## InAsTe (Pnma), elements: As and In
r2SCAN+rVV10 results
lowest E_f(As_In + In_As): 1.48 eV